Computed values

When Ga_Nb in a-NbN (mean of the per-site values) is calculated with PBEsol on r²SCAN geometries (remark: not checked against measurements; a learned potential made the glass; some hops end in hardly any well; some hops differ from the host atom's; only 2 sites gave a value; sites were chosen for an easy hop of the host's atom), the vacancy-mechanism activation energy referenced to Nb self-diffusion, ΔEm − Eb with Eb positive for attraction is -1.37 eV.